Task: estimate the PBEsol result for the superlattice extrinsic stacking fault on (1 1 1) with displacement vector 1/3[-1 -1 2] on each of two planes in L12 Al3Sc (remark: not checked against measurements).
Answer: stacking fault energy 0.157 J/m²

Task: estimate the ωB97X-D3(BJ) result for the gas-phase reaction Si(OCH3)3(CH2CH2CH3) + Si(NH2)4 → Si(NH2)(OCH3)2(CH2CH2CH3) + Si(NH2)3(OCH3) (second reactant: a molecular model of an amino group; surface modeled: silicon nitride).
Answer: Si-N distance (new bond in the first product) 1.71 Å, Si-N Mayer bond order (new bond in the first product) 1.24, Hirshfeld charge on the Si in the first product 0.49 e, Si-O distance (new bond in the second product) 1.65 Å, Si-O Mayer bond order (new bond in the second product) 1.14 and Hirshfeld charge on the Si in the second product 0.49 e

Task: estimate the HSE06 (partly with r2SCAN force constants) + T-matrix and Boltzmann transport result for Sn on Zr's site in monoclinic ZrO2 (P21/c) (neutral, 1e20 defects/cm³) (remark: the same calculation in r2SCAN missed its lab check; the host's anharmonic force constants fit less well than usual).
Answer: mean phonon-defect scattering rate from the mass change alone (1.5 THz) 0.048 ns⁻¹, mean phonon-defect scattering rate from the mass change alone (2 THz) 0.17 ns⁻¹, mean phonon-defect scattering rate from the mass change alone (3 THz) 1.6 ns⁻¹, mean phonon-defect scattering rate from the mass change alone (4 THz) 6.3 ns⁻¹, mean phonon-defect scattering rate from the mass change alone (6 THz) 7.6 ns⁻¹ and mean phonon-defect scattering rate from the mass change alone (8 THz) 6.4 ns⁻¹

Task: estimate the ωB97M-V//ωB97X-D3(BJ) result for the gas-phase dissociation Zr(NHMe)4⁺ → Zr(NHMe)3⁺ + NHMe (remark: not checked against measurements).
Answer: dissociation energy at 0 K 2.05 eV

Task: estimate the r2SCAN result for vacancy-trapped hydrogen in Re (P63/mmc) (H coordination: 3 Re, incl. E_f(vacancy), H source: H2 gas) (remark: not checked against measurements).
Answer: solution energy (without zero-point energy) 2.91 eV and solution energy (with zero-point energy) 2.97 eV

Task: estimate the r2SCAN result for a Zn atom (with a share of the trapped electrons; neighbours O at 1.99, 2.00 and 2.18 Å; nearest metal Ga at 2.51 Å; 1.81 Å from the defect) at an O vacancy (charge 0; the missing O was bonded to 1 In, 1 Ga and 2 Zn; nearest metals Ga at 1.7 Å, Zn at 1.8 Å, Zn at 2.3 Å, In at 2.4 Å and Zn at 3.2 Å) in InGaZnO4 in the amorphous phase (remark: such values missed their lab check; a learned potential made the glass; the sign means little, as η is near 1).
Answer: quadrupole coupling C_Q of ⁶⁷Zn 17.3 MHz and field-gradient asymmetry η 0.99

Task: estimate the r2SCAN+rVV10 result for Mo_3/GaAs(110) (clean surface) (best structure found, including reacted configurations) (remark: this method missed its lab check; it reacts with the surface, and a lower structure may well be missing).
Answer: binding energy per atom against isolated adatoms (positive if bound) 1.12 eV, energy per atom relative to the bulk metal 1.98 eV and binding energy per atom against free atoms (positive if bound) 4.01 eV

Task: estimate the r2SCAN+rVV10 result for Hf0.25Zr0.75O2 in the polar orthorhombic Pca2_1 phase (relaxed lattice parameters and positions (zero stress), one Zr24Hf8O64 SQS, no configurational averaging) (remark: not checked against measurements).
Answer: Hill bulk modulus 217 GPa and Hill shear modulus 113 GPa